DFT results

1. FeAs2S4 (No. 62): r²SCAN ΔEf -0.23 eV/atom
2. Nb2MnB2 (P4/mbm): r²SCAN flat-surface solar absorptance 43 %, T_vis (daylight, 10 nm thick film) 21 %, localised surface plasmon Q factor (−ε1/ε2) for 633 nm light 0.00, reflectivity R(λ = 633 nm) 54 %, imaginary part of the interband dielectric function averaged over 800–2500 nm 44.3, average 700–1350 nm optical absorption per particle volume for a small spherical nanoparticle in water 4.3 μm² per μm³